adsorbate-free Cu(111), surface Cu atom (bonded to 9 Cu, and to O of the adsorbate; level with the adsorbate-free surface's top heavy atom; one of 3 alike) beside intact adsorbed OCH3, coverage = 1.14/nm2 by RPBE ΔSCF on r²SCAN+rVV10 geometries → BE(Cu 2p3/2) relative to the Fermi edge with single-line experimental calibration 932.40 eV, XPS chemical shift of Cu 2p3/2 from the substrate component -0.41 eV
otherwise hydrogen-covered silicon (110) face, band of the rock of GeH2 bonded to Ge and Si (mixed with the rock of GeH3 bonded to Ge; one mode per cell) at the reacting site after the step Ge2H6(g) → Ge2H5* + H* (at two bonded surface atoms (bare Si and bare Si)), supercell cross-section 1.3 nm² by PBEsol (remark: not checked against measurements; the product may have lower forms; less sure, as it couples to atoms that were held) → infrared intensity I⊥ (per cell, field perpendicular to the surface plane) 0.1 km/mol
4H-silicon carbide, Ruᵢ center, spin magnetic moments of 1 and 0 μB in charge states +1 and 0, respectively, metastable in charge state +1 by HISS (remark: one charge is never the lowest (negative U)) → generalised configuration coordinate offset ΔQ between the +1 and 0 charge states 1.07 amu^½ Å, maximum atomic displacement between charge states +1 and 0 0.08 Å
amorphous In-Ga oxide (In:Ga = 2:1), In atom (bonded to 5 O at 2.05 to 2.31 Å), defect-free, quenched sample 3 by r²SCAN with semicore states (remark: such values missed their lab check, which had only other elements; a learned potential made the glass) → ¹¹⁵In nuclear quadrupole coupling constant (C_Q) 134 MHz
amorphous InGaZnO_x (In/Ga/Zn molar ratio 4/1/1), In atom (bonded to 6 O; 2.76 Å from the defect) at an O vacancy holding two H (charge +2; as one H on metal and a hydroxyl; the missing O was bonded to 3 In; nearest metals In at 2.1 Å, In at 2.1 Å, In at 2.2 Å, In at 3.0 Å and In at 3.5 Å) by r2SCAN (remark: such values missed their lab check, which had only other elements; a learned potential made the glass; the structure isn't a minimum in HSE06) → ¹¹⁵In nuclear quadrupole coupling constant (C_Q) -195 MHz, quadrupole asymmetry parameter η 0.81
second saddle point along the reaction coordinate for Si–Ge cleavage by OH⁻ in water (SiGe modeled as a Si(GeH₃)(OH)₂-GeH₃ cluster), no further explicit waters, etchant at 1 mol/L, associative path; at this point: Si-Ge breaks by B3LYP-D4/C-PCM → Si–Ge distance to the leaving group 2.771 Å, imag. freq. (abs. value) 85 cm⁻¹
reaction SiH₃CH₃* → SiH₂CH₃* + H* on Si-terminated NbSi₂(101̄2) precovered with 3.9 N(CH₃)₂ per nm², cell cross-section 1.53 nm^2 by optB88-vdW//rev-vdW-DF2 (remark: the same calculation in rev-vdW-DF2 missed its lab check on clean surfaces' barriers; an adsorbed state may be short-lived; the layer rearranges into a higher form than its reference, and a lower one may exist) → activation barrier relative to the adsorbed reactant 0.47 eV
amorphous HfO₂ with 6.7 F atoms/nm², surface Hf atom (bonded to 5 O and F, and to F of the adsorbate; 3.1 Å below the adsorbate-free surface's top heavy atom) beside intact adsorbed BF3, coverage = 0.84/nm2 by r²SCAN ΔSCF on r²SCAN+rVV10 geometries (remark: its lab check passed, but had no case like this; one small patch, and a learned potential made the glass; the surface is metastable, as it has a lower form; less sure for a transition metal in a compound) → XPS chemical shift of Hf 4f7/2 from the substrate component 0.91 eV, initial-state component of the Hf 4f7/2 binding energy shift with respect to the substrate line 0.74 eV, ΔBE_final(Hf 4f7/2) vs. substrate peak 0.17 eV
surface reaction CH₂CHCH₂_ads → CH₂CHCH_ads + H_ads on CoSi₂(110), Co/Si termination by RPBE//rev-vdW-DF2 (remark: not checked against measurements) → ΔEr (each adsorbed species calculated separately) -0.08 eV
carbon (C) [Fd3̄m], Cd_C center, charge state +1, total spin 3/2, approximate point group Td (-43m) by PBEsol on HSE06 geometries → total spin population on the C atoms 2.69 electrons, total spin population on the Cd atoms 0.31 electrons
amorphous In-Zn oxide (In:Zn = 1:3), In atom (with a share of the trapped electrons; neighbours O at 2.11, 2.21, 2.30 and 2.38 Å; nearest metal Zn at 2.86 Å; 1.42 Å from the defect) at an O vacancy with one H 4.1 Å away (charge -1; as H on metal; the missing O was bonded to 1 In and 3 Zn; the metals nearest to the vacant site are In at 1.4 Å, Zn at 1.8 Å, Zn at 2.1 Å, Zn at 2.7 Å and Zn at 3.3 Å) by LAK ΔSCF on r²SCAN geometries (remark: not checked against measurements; a learned potential made the glass; it may ionize in a larger cell; metals trap two of the electrons, and in HSE06 such forms are almost never as stable as charge +1; without the cell's charged background, about 0.2 eV higher per unit of positive charge) → In 3d core-level shift (CLS) from the mean In binding energy in the pristine film -0.57 eV
H_O in a-SnZnO (Sn:Zn = 2:1) by HISS (remark: a learned potential made the glass; not checked against measurements; some of its traps are shallow in r2SCAN, and may ionise in a larger cell; at some sites another trap is over 1 eV lower) → standard deviation among sites of the thermodynamic charge transition level (+1/-1) 0.35 eV, site-to-site standard deviation of the +1/-1 thermodynamic transition level, allowing any energy-lowering hop in each charge state 0.32 eV
cobalt (Co) [Fm3̄m], (111) facet, assuming the surface does not reconstruct by PBEsol (remark: not checked against measurements) → surface energy per unit area 2.46 J/m^2; vs observed: Co (Fm-3m): mean surface energy 1.95 J/m² (solid-vapour, near melting point)
addition RuOF₄(g) + SiH₄(g) → RuH(SiH₃O)F₄(g) by ωB97M-V on a saddle from the learned potential OrbMol-v2 (remark: not checked against measurements; DFT didn't confirm this saddle) → singlet transition-state energy without ZPE relative to the free reactants 110.4 kJ/mol
osmium (Os) [P6₃/mmc], F–vacancy complex, F coordinated by 3 Os by PBEsol on rescaled r²SCAN geometries (remark: not checked against measurements) → ZPE-uncorrected E_bind(F_i–vacancy) with attraction taken as positive 5.57 eV, F–vacancy binding energy (relative to interstitial F, positive for attraction, with r2SCAN ZPE correction) 5.62 eV
silicon on the hafnium site near the interface of o-Hf₀.₅Zr₀.₅O₂(100) on a-SiO₂, 4.5 Å from interface 1 on the orthorhombic Hf₀.₅Zr₀.₅O₂ side, site coordinated by 7 O by HISS (remark: one site in one model; shallow levels aren't counted) → favoured charge state with the Fermi level at the valence band edge of orthorhombic Hf₀.₅Zr₀.₅O₂ 0.00 e, preferred charge state with EF at the bottom of the conduction band of orthorhombic Hf₀.₅Zr₀.₅O₂ -2 e
isolated O adatom on Au(100) by transition-state theory on RPBE with r²SCAN+rVV10's prefactor (remark: the same calculation in r2SCAN+rVV10 missed its lab check on barriers; only a scale, as the barrier is under 3 kT) → single-path hopping rate in the most favorable direction at 25 °C 3.1e+11 s⁻¹, single-path hopping rate in the most favorable direction at 100 °C 5.3e+11 s⁻¹, single-path hopping rate in the most favorable direction at 250 °C 9.6e+11 s⁻¹, single-path hopping rate in the most favorable direction at 400 °C 1.3e+12 s⁻¹
wurtzite zinc(II) oxide, Al_Zn–Mg_Zn pair, charge +1, Cs symmetry, local vibrational mode: the 3rd highest of 9 by r2SCAN → KE(defect Al)/KE(mode) 0.38, KE(O)/KE(mode) for O at 1.79 Å from defect Al (higher ratio of 2 such atoms) 0.37, fraction of the mode's kinetic energy on an O atom 1.79 Å from the defect's Al (smaller fraction of 2 such atoms) 0.16, vibration angle of the defect's Al atom with respect to the c-axis 20 deg
gas-phase ligand-exchange reaction CoCl₂ + Al(C₂H₅)₃ → Co(C₂H₅)Cl + Al(C₂H₅)₂Cl by PW6B95-D3(BJ)//ωB97X-D3(BJ) (remark: not checked against measurements) → ΔrH(298 K) -11.3 kJ/mol
IGZO (InGaZnO₄) [P2/m], N_O–Zn_Ga pair, cations ordered, O site, first shell of 2 Ga + 2 Zn with mean distance 1.99 Å, m_tot = 2 μB at q = +2 and 1 μB at q = +1, metastable (not lowest-energy) state at q = +2 by r2SCAN (remark: one charge is never the lowest (negative U); from an extrapolated curve; such values missed their lab check) → reorganisation energy λ for q = +2, starting at the q = +1 equilibrium geometry 0.83 eV, SHR in charge state +2, from the geometry of charge state +1 32
gaseous PCl2, name: phosphorus dichloride by binary-encounter-Bethe (BEB) theory on G0W0 levels//ωB97X-D3(BJ) (remark: not checked against measurements) → total electron-impact ionization cross section Q_ion(10 eV) 0.113 Å², total electron-impact ionization cross section Q_ion(12 eV) 0.384 Å², total electron-impact ionization cross section Q_ion(15 eV) 1.70 Å², total electron-impact ionization cross section Q_ion(20 eV) 4.29 Å², total electron-impact ionization cross section Q_ion(30 eV) 7.65 Å², total electron-impact ionization cross section Q_ion(50 eV) 10.1 Å²
bare tetragonal SrTiO3(001), TiO2-ended, etch step CCl4(g) → CCl3 (on 2 Ti) + Cl (on 1 Ti), where the CCl3 is held only through its Cl, with no bond from its C to the surface (CCl4 breaking its C-Cl bond), 1.21 nm² cell by transition-state theory on HSE06-D3(BJ)//r²SCAN+rVV10 (remark: not checked against measurements; a spin crossing wasn't calculated; its electronic state is in doubt; the saddle may be that of another motion) → lg(r/s⁻¹) per free surface site at 250 °C, starting from the gas at a pressure of 1 Torr -6.6, lg(r/s⁻¹) per free surface site at 600 °C, starting from the gas at a pressure of 1 Torr -2.6, log10 of the surface reaction rate constant in s⁻¹ at 25 °C, from the adsorbed state -15.6, log10 of the surface reaction rate constant in s⁻¹ at 250 °C, from the adsorbed state -2.9, log10 of the surface reaction rate constant in s⁻¹ at 600 °C, from the adsorbed state 3.9
diamond-cubic germanium, B_Ge–S_Ge pair, at the measured lattice, charge 0, spin 1/2, about Cs symmetry, nucleus: Ge with 4 Ge at 2.44 to 2.45 Å, 6.1 Å from the atom with the most spin by HSE06 (remark: the isotropic part lacks core polarization) → ⁷³Ge hyperfine principal value A1 (ordered by increasing magnitude) -10.6 MHz, ⁷³Ge hyperfine principal value A2 (ordered by magnitude) -10.8 MHz, ⁷³Ge principal hyperfine coupling constant (largest in magnitude) -14.6 MHz
gaseous BMe3(OMe2), name: (dimethyl ether)trimethylboron by ωB97M-V without VV10//ωB97X-D3(BJ) (remark: not checked against measurements) → static isotropic electronic polarizability α_iso 13.0 Å³